r2SCAN+rVV10 gives atomic indium at the coherent boundary between (111)-oriented Cu and two-layer h-BN (most open Cu site substituted (one solute per 0.66 nm²), 1:1 commensurate cells, misorientation 0°, BN strains 0.7% and 0.7%) (remark: not checked against measurements; an idealized interface, with no sites tried inside the BN) a segregation energy from a substitutional site in bulk Cu (negative if bound) of -0.89 eV.